Calculated properties

When monoclinic ZnGaAlO4 in C2/m is calculated with r2SCAN meta-GGA, the D_calc is 5.44 g/cm³, the E_compound − E_competing phases is 5 meV per atom and the atomisation energy per atom is 5.20 eV per atom.

We ran TASK on monoclinic Ca2SnS4 in C2/m and found that its calculated difference between the minimum direct gap and the fundamental gap with the TASK functional is 0.16 eV.

When a (311)-oriented surface of cubic KNaTc2O6 in Fm-3m is calculated with r2SCAN meta-GGA, the surface energy per unit area is 0.92 J m⁻².

When GeNbO3F in P21/c is calculated with HSE06 hybrid DFT, the average volume per atom is 14.3 Å³ per atom.

We ran r2SCAN meta-GGA on a (100)-oriented surface of tetragonal FeGa2Ge in P42nm (without spin polarization) and found that its IP is 4.37 eV.

We ran r²SCAN+U on CaZn3Fe8O16 in C2 and found that its compression modulus is 177 GPa.

We ran r²SCAN+U on hexagonal Mg2Fe3SbO9 in P63/mcm and found that its compression modulus is 174 GPa.

When PdZrO3 in P4/mmm is calculated with r2SCAN meta-GGA, the formation energy is -2.21 eV per atom.

We ran revTPSS on cubic Y4RhPt6Ge6 in Im-3m and found that its D_calc is 11.52 g/cm³ and its D(EF) is 0.38 per eV per atom.

We ran r²SCAN+U on tetragonal Mn7Si2O18 in P42/mnm and found that its average volume per atom is 8.9 Å³ per atom.

We ran r²SCAN+rVV10 on Sc2S5 in C2 and found that its D_calc is 2.53 g/cm³, its E_compound − E_competing phases is 47 meV per atom and its atomisation energy per atom is 4.94 eV per atom.

We ran r²SCAN+U on Al2VO4 in R-3m and found that its D_calc is 3.75 g/cm³, its E_compound − E_competing phases is 171 meV per atom and its D(EF) is 0.17 per eV per atom.

When suolunite (Ca2Si2O5(OH)2·H2O) in Fdd2 is calculated with r2SCAN meta-GGA, the formation energy is -2.44 eV per atom.

We ran PBEsol+DMFT at 600 K, paramagnetic on monoclinic CrTa17N9 in Cm (double counting: following, bands: pbesol, kelvin: 600) and found that its DMFT bandgap Eg in the PM phase is 0.0 eV, its ratio of the DMFT effective mass to the band mass is 1.45, its DMFT Sommerfeld coefficient Cel/T per formula unit is 45.0 mJ/(mol K²), its long-lived local magnetic moment (DMFT) is 1.51 μ_B and its instantaneous local moment (DFT+DMFT) is 2.49 μ_B.

When orthorhombic WCuSi in Pnma is calculated with r2SCAN meta-GGA, the average volume per atom is 13.1 Å³ per atom.

We ran r2SCAN meta-GGA on TiRu3B2 in Amm2 and found that its total magnetic moment per atom is 0.00 μB per atom.